Computed values

At the PBEsol on r2SCAN+rVV10 geometries level, La-doped rutile TiO2 with 4 La replacing Ti and 2 O vacancies per 8 formula units (lowest arrangement found, stress-free, space group Cc, the ideal rutile cell's axes a ≤ b) (remark: not checked against measurements; the rutile cell is probably only metastable; the rutile cell is partly reconstructed) shows a mean Born effective charge of La along a of 4.37 e, a mean Born effective charge of La along b of 4.37 e, a mean Born effective charge of La along c of 4.32 e, a mean Born effective charge of Ti along a of 4.39 e, a mean Born effective charge of Ti along b of 4.39 e and a mean Born effective charge of Ti along c of 5.09 e.
At the PBEsol on r2SCAN+rVV10 geometries level, LaScO3 crystallized in a perovskite lattice ((110) film at -2% biaxial strain, space group Pnma, pseudocubic axes a ≤ b) (remark: not checked against measurements) shows a mean Born effective charge of La along a of 4.30 e, a mean Born effective charge of La along b of 4.30 e, a mean Born effective charge of La along c of 3.98 e, a mean Born effective charge of Sc along a of 4.04 e, a mean Born effective charge of Sc along b of 4.04 e and a mean Born effective charge of Sc along c of 4.10 e.
According to PBEsol on r2SCAN+rVV10 geometries, a perovskite (SrTiO3)_8 cell with La occupying 1 and Li occupying 1 of the Sr positions (lowest arrangement found, stress-free, space group Amm2, pseudocubic axes a ≤ b ≤ c) (remark: not checked against measurements) has a mean Born effective charge of La along a of 3.91 e, a mean Born effective charge of La along b of 4.26 e, a mean Born effective charge of La along c of 4.26 e, a mean Born effective charge of Ti along a of 6.87 e, a mean Born effective charge of Ti along b of 6.50 e and a mean Born effective charge of Ti along c of 6.50 e.